MoRuIrO6 (No. 156), under biaxial strain of +0.5% in the (0001) plane; PBEsol+DMFT; computed band gap: 0.00 eV
CdMg3Se4 (No. 25); PBEsol+D3(BJ); frequency of the lowest Γ-point optical mode (negative values denote imaginary frequencies): 41.60 1/cm; mean clamped-ion dielectric constant: 5.296; directionally averaged long-wavelength refractive index: 2.301
Ta4Nb2V (No. 65); PBEsol; K0: 197 GPa
Sr3Al2As4 (No. 12); AM05; computed band gap: 0.00 eV